Compound, System, Method, Remark, ⁶⁷Zn quadrupolar coupling constant C_Q [MHz], Electric-field-gradient (EFG) asymmetry η
amorphous InGaZnO₄ cooled from the melt at 3 K/ps, "Zn atom (with a share of the trapped electrons; neighbours O at 1.95, 1.95 and 2.04 Å; nearest metal Zn at 2.51 Å; 1.44 Å from the defect) at an O vacancy (charge 0; the missing O was bonded to 1 In, 1 Ga and 2 Zn; nearest metals Zn at 1.4 Å, Zn at 1.7 Å, In at 2.3 Å, Ga at 2.7 Å and Ga at 3.1 Å)", DFT (r2SCAN), such values missed their lab check; a learned potential made the glass; includes a lasting rearrangement of the glass, 17.7, 0.50